Calculated properties

rev-vdW-DF2 predicts that Al(acac) adsorbed on Ir(111) (acac: acetylacetonate) has a d(Al_ads–Ir_surf), shortest of 2.43 angstrom, a maximum C-C bond length within the adsorbate of 1.49 angstrom, a d(Al–O) in the adsorbate of 1.82 angstrom and a d(C–O) in the adsorbate of 1.30 angstrom.
rev-vdW-DF2 predicts that AlFI₂ on the Al/Ir-terminated (110) surface of IrAl (remark: some starts fell apart, so it may be short-lived) has a d(Al_ads–Ir_surf), shortest of 2.40 angstrom, a shortest bond from adsorbate Al to surface Al of 3.12 angstrom, a d(I_ads–Ir_surf), shortest of 2.77 angstrom, a d(I_ads–Al_surf), shortest of 3.22 angstrom, a d(Al–F) in the adsorbate of 1.67 angstrom and a longest Al-I bond length in the adsorbate of 2.93 angstrom.